DFT results

- amorphous SiO2 surface with an OH density of 4.1 nm⁻², reaction O-[C5H13O2Si]* + HfCp2Me2 → O-Hf(C5H5)2Me* + [C5H13O2Si]Me (HfCp2Me2 = bis(cyclopentadienyl)dimethylhafnium) at a full inhibitor layer of trimethoxy(propyl)silane (bound by Si(nPr)(OMe)3 + H* → SiC5H13O2* + CH4O; 2.8 per nm²), less one molecule per cell,, 1.45 nm² cell, gas at 10 Pa: transition-state theory on optB88-vdW//r2SCAN+rVV10 (remark: not checked against measurements; a higher saddle may lie on the way; from a constrained structure, not a true saddle; one patch of a glass that a learned potential made; the slab has a lower form; with estimated vibrations) log10(net TOF / s⁻¹) at 150 °C, without competing reactions -20.6, log10(net TOF / s⁻¹) at 250 °C, without competing reactions -17.3, log10(net TOF / s⁻¹) at 350 °C, without competing reactions -15.0
- sapphire (Al2O3), interstitial Pt atom, in its lowest form at each charge: HSE06 (remark: the supercell may bias an open shell's anisotropy; not checked against measurements) strain derivative of the defect formation energy, dE_f/dε, for biaxial tension in the (001) plane, q = +1, EF at the VBM -391 meV/%, lowest slope of formation energy vs. tensile strain among defect orientations, uniaxial stress along [100], charge +1, Fermi level at the valence band maximum -147 meV/%, max ∂E_form/∂ε for [100] uniaxial stress, tension positive, maximum taken over orientations, charge state q = +1, εF = VBM -125 meV/%
- reaction Rh(acac)3* + H* → Rh(acac)2* + Hacac* on Rh(111) precovered with 5.1 H per nm², 1.57 nm² cell, Hacac: acetylacetone (enol), acac: acetylacetonate: harmonic transition-state theory on r2SCAN+rVV10//rev-vdW-DF2 (remark: the same calculation in rev-vdW-DF2 missed its lab check on clean surfaces' barriers; the energy of spin polarization is rev-vdW-DF2's; the barrier may be too low, as DFT didn't follow the whole path; DFT didn't follow the whole path; the slab's lower magnetic state isn't used; may be too fast, as any rise to the separated fragments isn't counted) log10 of the site-normalized forward rate constant in s⁻¹ at unit coverages, 200 °C -5.3, log10 of the site-normalized forward rate constant in s⁻¹ at unit coverages, 300 °C -2.0, log10 of the site-normalized forward rate constant in s⁻¹ at unit coverages, 400 °C 0.4
- V_O defect in amorphous In-Ga-Zn oxide, In/Ga/Zn = 2/1/3, 162-atom sample no. 2: HSE06 (relaxed in HSE06) (remark: a learned potential made the glass; not checked against measurements; the highest saddle's energy is only estimated; corrected for the glass's own relaxation) long-range Em from the lowest-energy site in the +2 charge state 0.91 eV